First-principles data

We ran PBE on AuCuSn8 (No. 21) (-0.5% (001) biaxial strain) and found that its volume per atom is 25.2 Å³/atom.